With HSE06, we obtain for a (010) film of Ag2AlF5 (about 14 Å thick (on the ordered crystal's own axes), with Cl for the outermost F) a valence band maximum below the vacuum level of 8.3 eV. With vdW-DF-cx, we obtain for the (110) surface of KNa2Sb [Fm-3m] (5.4 Å film) a valence band maximum below the vacuum level of 2.1 eV. Calculations on the (010) surface of BiVO4 [Pbcn] (17.8 Å film) with HSE06 yield a valence band maximum below the vacuum level of 8.3 eV. Calculations on the (110) surface plane of perite PbBiO2Cl (15.3 Å film) with PBEsol yield a valence band maximum below the vacuum level of 5.4 eV. Calculations on the (001) surface plane of tetragonal caesium pertechnetate (13.9 Å film) with PBEsol yield a valence band maximum below the vacuum level of 7.4 eV. Calculations on a sheet of tetragonal LiO2Cl [#138] (1 layer) with HSE06+D3 yield a valence band maximum below the vacuum level of 6.2 eV. With LDA, we obtain for the (11-20) surface plane of trigonal Cd2Hg2SSe3 [#156] (8.6 Å film) a valence band maximum below the vacuum level of 6.0 eV. With HSE06+D3(BJ), we obtain for a sheet of monoclinic CuSe2Cl [#14] (5 layers) a valence band maximum below the vacuum level of 6.4 eV.